First-principles data

Within BLYP, InScN2 (P3m1) (remark: without LO-TO splitting) is found to have a top optical phonon of 543 cm-1.
Within GGA-PBEsol, Na2TaNbO6 (R3) is found to have a volume of 12 Å³/atom.
Within GW (G0W0 from PBE), HfZrSe4 (P-3m1) (+2% biaxial strain in the (0001) plane, other dimensions held) is found to have a calculated smallest direct gap of 1.597 eV.
Within GGA-PBE, PbSe (P63/mmc) (remark: without LO-TO splitting) is found to have a top optical phonon of 120 cm-1.
Within GGA-PBE, GaBNP (P3m1) (at 5 GPa) is found to have a change in volume of -2.988 %.
MgNi2Si (P63/mmc) was studied in SevenNet-l3i5 (machine-learned potential), where its bulk modulus equals 112 GPa.
HgZnSe2 (P63mc) was studied in LDA, where its elastic constant C44 equals 18.73 GPa, its Poisson's ratio (Hill average) equals 0.351, its longitudinal speed of sound in a polycrystal equals 3.548 km/s, its transverse speed of sound in a polycrystal equals 1.699 km/s and its elastic Debye temperature equals 194.9 K.
Nb5As4 (I4/m) was studied in PET-OMAD-S (machine-learned potential), where its energy of formation equals -0.6 eV/atom.
Experiment gives unstrained CoFe (phase not stated) a density of 8031 kg/m³. Within GGA-PBEsol, CoFe (Cmmm) (-1% biaxial strain in the (001) plane) is found to have a lattice constant a of 2.761 Å, a lattice constant b of 3.961 Å, a lattice constant c of 3.985 Å, a density of 8.747 g/cm³, a mean distance to the nearest neighbour of 2.414 Å and a shortest distance from Co to its first shell of neighbours of 2.414 Å.
CuIn2PS2 (I-4m2) (at 4.5 GPa) was studied in GGA-PBE (remark: doubtful: the gap is so narrow that the bands may be crossed or inverted), where its calculated smallest direct gap equals 0.123 eV.
Ta2VN3 (P-6) was studied in vdW-DF-cx, where its energy of formation equals -1.5 eV/atom.
BaPbHf2O6 (P4/mmm) (-2.4% biaxial strain in the (001) plane) was studied in r²SCAN, where its hole mass (harmonic mean over directions) equals 0.530 m_e, its energy relative to the unstrained cell equals 21.54 meV/atom and its mean in-plane stress, positive in tension equals -10.56 GPa.
Within PW91, Ti3Mo3C4Si2 (P3m1) is found to have a density of states within about 0.4 eV of the Fermi level of 0.495 states/eV per atom.
Hf3N2O3 (Cmcm) (-1.5% uniaxial strain along [100]) was studied in GGA-PBEsol, where its hole mass (harmonic mean over directions) equals 0.848 m_e, its energy relative to the unstrained cell equals 2.303 meV/atom and its uniaxial stress, positive in tension equals -3.528 GPa.
Within SevenNet-l3i5 (machine-learned potential), TiLi2Al (Fm-3m) (remark: without LO-TO splitting) is found to have a top optical phonon of 460 cm-1.
A freestanding sheet of SnGeSeTe (+3% uniaxial strain along a shortest lattice vector) was studied in LDA, where its calculated smallest direct gap equals 0.790 eV.